DFT results

We ran DFT (r2SCAN) on CuInO (space group P3, trigonal) and found that its volumetric mass density is 7.91 g/cm³, its decomposition energy ΔE_d (compound minus competing phases) is 93 meV per atom, its cohesive energy (E_coh) is 3.99 eV atom⁻¹ and its density of states at the Fermi energy is 0.14 per eV per atom. We ran DFT (r2SCAN) on the GeMn3Y2(10-17) surface (space group R-3m, rhombohedral) and found that its WF is 3.25 eV. We ran DFT (r2SCAN) on As4BaPdTi2 (space group P6_3/mmc, hexagonal) and found that its V/N is 21.2 Å^3/atom. We ran DFT (r2SCAN) on Al2Fe6Ga3Nb (space group P2/m, monoclinic) and found that its G is 56 GPa and its modulus of elasticity is 146 GPa. We ran r²SCAN+rVV10 on PtO(SeO4) (space group P212121) and found that its calculated direct band gap is 1.32 eV. When BiFe3O6 (space group P2_12_12_1, orthorhombic) is calculated with r²SCAN+U+rVV10, the V/N is 11.7 Å^3/atom. When CaCuMnSe4Zn (space group P3m1, trigonal) is calculated with DFT (r2SCAN), the decomposition energy ΔE_d (compound minus competing phases) is 52 meV per atom and the density of states at the Fermi energy is 0.12 per eV per atom. We ran DFT (r2SCAN) on K2O4Pt (space group I4/mmm, tetragonal) and found that its maximum local magnetic moment is 0.47 Bohr magnetons and its magnetization is 0.00 T. When NbO4Se (space group P1, triclinic) is calculated with r²SCAN+rVV10, the volumetric mass density is 4.24 g/cm³, the decomposition energy ΔE_d (compound minus competing phases) is 48 meV per atom and the cohesive energy (E_coh) is 5.43 eV atom⁻¹. We ran r²SCAN+rVV10 on Sb3Si2 (space group P2_1/m, monoclinic) and found that its magnetic moment per atom is 0.00 μB per atom. When anti-CdCl2-type Cs2O is calculated with hybrid DFT (HSE06), the calculated electronic band gap is 1.93 eV. In experiments on it, the band gap is 2.1 eV (n-type, approximate). We ran DFT (r2SCAN) on BaN4Ti2Zn (space group P3_121, trigonal) and found that its magnetic moment per atom is 0.00 μB per atom. When MnP-type AsV is calculated with DFT-PBEsol, the G is 98 GPa and the modulus of elasticity is 244 GPa. We ran DFT (r2SCAN) on AlMn3NbZr (space group P-3m1, trigonal) and found that its volumetric mass density is 6.58 g/cm³, its decomposition energy ΔE_d (compound minus competing phases) is 21 meV per atom, its cohesive energy (E_coh) is 4.46 eV atom⁻¹ and its density of states at the Fermi energy is 0.72 per eV per atom. When La3Li4O18SrV6 (space group P4/mmm, tetragonal) is calculated with DFT (r2SCAN) (remark: the magnetic order is undecided), the maximum local magnetic moment is 1.12 Bohr magnetons, the magnetization is 0.00 T and the abs(P(E_F)) is 0.00 %. When Ag2AlGe3Sn3 (space group Cmcm, orthorhombic) is calculated with DFT (r2SCAN), the formation energy from the elements is 0.05 eV atom⁻¹.